DFT results

Calculations on substitutional C on the Si site in quartz (O2Si) (P3_221) (charge +1, spin 1/2, about C1 symmetry, nucleus: C with 3 O at 1.27 to 1.28 Å, part of the defect, 2.48 Å from the atom with the most spin) with PBEsol on HSE06 geometries yield an isotropic ¹³C hyperfine coupling a of -0.09 MHz, an axial ¹³C hyperfine coupling b (A∥ = a + 2b) of 0.92 MHz and a net spin on the atom (in its Voronoi cell) of -0.001 electrons.
With rev-vdW-DF2//r2SCAN+rVV10, we obtain for the etch step *Ga + *OH + HCl(g) → *Ga-Cl + H2O(g) (HCl turning OH into H2O, with its Cl going to Ga) on amorphous InGaZnO4 with an OH coverage of 6.9 nm⁻² (cell area 1.16 nm²) (remark: not checked against measurements; one patch of a glass that a learned potential made; the surface is metastable, as it has a lower form) an adsorption energy before reaction (negative if bound) of -0.43 eV, a reaction energy (from the separated reactants to the separated products) of -0.76 eV, a reaction energy (from the separated reactants to the adsorbed products, before desorption) of -1.29 eV and a desorption energy of the gaseous product of 0.54 eV.
With harmonic transition-state theory on RPBE//rev-vdW-DF2, we obtain for cyclo[C(C(CH)(CH3))CHCHC(CH2)CHCH](ads) → cyclo[C(C(C)(CH3))CHCHC(CH2)CHCH](ads) + H(ads) on Ru(10-11) a log10 of the forward rate constant in s⁻¹ (200 °C) of 8.4, a log10 of the forward rate constant in s⁻¹ (300 °C) of 9.2, a log10 of the forward rate constant in s⁻¹ (400 °C) of 9.7 and a log10 of the backward rate constant in s⁻¹ (300 °C, per site at unit coverages) of 6.4.
With harmonic transition-state theory on RPBE//rev-vdW-DF2, we obtain for Al(CH3)2F(ads) → Al(CH3)2(ads) + F(ads) on the Mo(111) surface a log10 of the forward rate constant in s⁻¹ (200 °C) of 6.2, a log10 of the forward rate constant in s⁻¹ (300 °C) of 7.4, a log10 of the forward rate constant in s⁻¹ (400 °C) of 8.2, a log10 of the backward rate constant in s⁻¹ (300 °C, per site at unit coverages) of 10.1 and a log10 of the reaction probability per collision from the gas (300 °C) of 0.0.
Calculations on the recoil ejection of F from the surface of fluorinated monoclinic HfO2(-111) surface with 18.3 F atoms per nm² (PKA: F with 2 F–Hf bonds to the surface, depth from topmost atom: 0.78 Å, direction: outward normal, cell: 1.31 nm², temperature: 0 K) with HSE06 on r2SCAN geometries (remark: not checked against measurements) yield a frozen-atom removal energy (to take neutral F far away with every atom frozen) of 7.00 eV.
Calculations on the etch step (*Si)(*SiH)SiF2 + HF(g) + HF(g) → (*SiH)SiF3 + *SiH + HF(g) (HF breaking the Si-Si back bond, with a second HF as the proton's relay; once the site has reacted with 1 HF) on hydrogen-terminated silicon (110) with one Si-H bond per top-layer atom (in-plane cell area of 1.25 nm²) with RPBE//r2SCAN+rVV10 (remark: not checked against measurements) yield a co-adsorption energy of both molecules before reaction (negative if bound) of -0.31 eV, a reaction energy (from the separated reactants to the separated products) of -1.85 eV, a reaction energy (from the separated reactants to the adsorbed products, before desorption) of -1.64 eV and a desorption energy of the gaseous product of -0.22 eV.
Calculations on an O atom (bonded to 1 In, 1 Ga and 1 Zn; to 2 In, 1 Ga and 1 Zn without the defect; 2.31 Å from the defect) at an O vacancy (charge +2; the missing O was bonded to 2 In and 2 Ga; nearest metals Ga at 2.2 Å, In at 2.3 Å, In at 2.5 Å, Ga at 2.8 Å and Zn at 3.3 Å) in amorphous In-Ga-Zn oxide (In:Ga:Zn = 4:1:1) with HSE06 on r2SCAN geometries (remark: such values missed their lab check; a learned potential made the glass; includes a lasting rearrangement of the glass) yield a quadrupole coupling C_Q of ¹⁷O of 3.12 MHz.
With rev-vdW-DF2, we obtain for Al(C2H5)Cl adsorbed on the Al-terminated RuAl(100) surface a Al-Cl bond length within the adsorbate of 2.31 Å.